Simulation summary

compound; case; functional; remark; energy of the final state relative to the neutral dangling bond alone and H2 in the gas [eV]
an N dangling bond (backed by two Si and one Ga) near the interface of Si3N4 on the polar faces of GaN; 1.1 Å into the amorphous Si3N4 from interface 1, the Ga face, (0001), of GaN against Si3N4, total charge 0, reaction: N• + H2 → N-H + H; HSE06; "one path at one site in one model; the released atom ends up bonded, not free; an end point may not be fully relaxed; the path dips below its end; the products have a lower arrangement; not checked against measurements"; 0.80
near-interface C dangling bond with three Si neighbours in SiO₂ on the polar 4H-SiC surfaces; 0.8 Å into the 4H-SiC from interface 2, the C face, (000-1), of 4H-SiC against SiO2, total charge 0, reaction: C• + H2 → C-H + H; r²SCAN+rVV10; "one path at one site in one model; the products have a lower arrangement; the same calculation in HSE06 missed its lab check"; 0.29